## Ca4InSnGe4 [P4/m, no. 83]
DFT-r2SCAN results
near-Fermi-level density of states (DOS, window half-width ≈ 0.4 eV): 0.387 states/eV per atom

## BaIr2PdGa4 [R-3m]
SG4 results
remark: doubtful
near-Fermi-level density of states (DOS, window half-width ≈ 0.4 eV): 0.384 states/eV per atom

## Hf7ZrC3N5 [P3m1, no. 156], O substitutional on N (ON) (site 1 of 5), 5% O substitution
MS-B86bl results
near-Fermi-level density of states (DOS, window half-width ≈ 0.4 eV): 0.252 states/eV per atom

## YPdZnGe2 [I-4m2, no. 119], Li substitutional on Pd (LiPd), on 1 of 5 sublattice sites
DFT-r2SCAN results
near-Fermi-level density of states (DOS, window half-width ≈ 0.4 eV): 0.214 states/eV per atom

## PtPd4Cu4 [I4/mmm, no. 139], neutral Cu vacancy (VCu), 27-atom supercell
SOGGA results
near-Fermi-level density of states (DOS, window half-width ≈ 0.4 eV): 1.096 states/eV per atom

## Ca2Pd3NiAs4 [P-4m2, no. 115], neutral Ni-on-As antisite (NiAs) (site 2 of 3), 30-atom supercell
r2SCAN+rVV10 results
near-Fermi-level density of states (DOS, window half-width ≈ 0.4 eV): 0.519 states/eV per atom

## antiperovskite Sc3InN
DFT (LDA) results
near-Fermi-level density of states (DOS, window half-width ≈ 0.4 eV): 0.470 states/eV per atom

## YTiNbIr2 [I-4m2, no. 119], Ni substitutional on Ir (NiIr), on 1 of 10 sublattice sites
DFT-HSE06 results
near-Fermi-level density of states (DOS, window half-width ≈ 0.4 eV): 0.513 states/eV per atom

## Mg2Sc3Ag [P4/mmm, no. 123], Li substitutional on Ag (LiAg), 25% Li substitution
DFT (LDA) results
near-Fermi-level density of states (DOS, window half-width ≈ 0.4 eV): 1.162 states/eV per atom

## LaRu2GeP [I4mm, no. 107], neutral La interstitial (La_i), 25-atom supercell
r2SCAN+SOC results
near-Fermi-level density of states (DOS, window half-width ≈ 0.4 eV): 0.377 states/eV per atom

## Nb3WPt2Al6 [R3m, no. 160]
DFT-r2SCAN results
near-Fermi-level density of states (DOS, window half-width ≈ 0.4 eV): 0.366 states/eV per atom
VRH shear modulus G: 123.0 GPa
Hill Young's modulus E_H: 303.1 GPa
W2PtAl3–Nb2PtAl3 mixing energy (R-3m endmembers as reference): -17.92 meV atom⁻¹
ν (Hill average): 0.232
aggregate compressional wave velocity V_P: 6.213 km s⁻¹

## LaNi3GaB [P-31m], neutral Ni-on-B antisite, 36-atom cell
HSE12s results
near-Fermi-level density of states (DOS, window half-width ≈ 0.4 eV): 0.466 states/eV per atom

## Ag6NiRh2Au3 [Cmmm, no. 65]
PBEsol+SOC results
near-Fermi-level density of states (DOS, window half-width ≈ 0.4 eV): 0.889 states/eV per atom
highest spin moment of any atom: 0.460 μB
largest orbital moment magnitude on any atom: 0.098 μB

## InNiSn [F-43m, no. 216], Cu substitutional on Ni (CuNi), on 1 of 8 sublattice sites
HSEsol results
near-Fermi-level density of states (DOS, window half-width ≈ 0.4 eV): 0.295 states/eV per atom

## Hf2Zr5NbN8 [P2/m, no. 10]
DFT-PBEsol results
near-Fermi-level density of states (DOS, window half-width ≈ 0.4 eV): 0.323 states/eV per atom

## TaSn3S8 [P2/m], Se substituting for S (site 1 of 4), 1 in 16
HSE06+D3(BJ) results
near-Fermi-level density of states (DOS, window half-width ≈ 0.4 eV): 0.144 states/eV per atom

## Mg3ZnLa4Sn4 [C2/m, no. 12]
r2SCAN+SOC results
near-Fermi-level density of states (DOS, window half-width ≈ 0.4 eV): 0.451 states/eV per atom
MgLaSn–ZnLaSn mixing energy (I4/mmm endmembers as reference): 3.52 meV atom⁻¹

## Co13Ni3 [Amm2], neutral Co-on-Ni antisite (next to 9 Co and 3 Ni), 32-atom cell
DFT-PBEsol results
near-Fermi-level density of states (DOS, window half-width ≈ 0.4 eV): 0.955 states/eV per atom
near-E_F spin polarization: -53.70 %
total magnetization of the cell: 46.58 μB
highest spin moment of any atom: 1.667 μB

## fluorite-type cobalt disilicide, As substitutional on Co (AsCo), on 1 of 8 sublattice sites
OFR2 results
near-Fermi-level density of states (DOS, window half-width ≈ 0.4 eV): 0.232 states/eV per atom

## Sc4IrBi2 [I4/mcm, no. 140]
SOGGA results
near-Fermi-level density of states (DOS, window half-width ≈ 0.4 eV): 0.705 states/eV per atom

## Sc3Pd2 [R-3, no. 148], neutral Sc vacancy (VSc) (5-fold site), 30-atom supercell
DFT-PBEsol results
near-Fermi-level density of states (DOS, window half-width ≈ 0.4 eV): 1.055 states/eV per atom

## CaFeB [P4/nmm, no. 129], neutral Ca interstitial (Ca_i), 24-atom supercell
DFT (LDA) results
near-Fermi-level density of states (DOS, window half-width ≈ 0.4 eV): 0.832 states/eV per atom
near-E_F spin polarization: -23.02 %
total magnetization of the cell: 4.68 μB
highest spin moment of any atom: 0.645 μB

## Sc12ZrIn3 [P4/mmm, no. 123]
DFT-r2SCAN results
near-Fermi-level density of states (DOS, window half-width ≈ 0.4 eV): 1.327 states/eV per atom

## Rh3PtAl4 [P4/mmm, no. 123]
DFT-PBEsol results
near-Fermi-level density of states (DOS, window half-width ≈ 0.4 eV): 0.312 states/eV per atom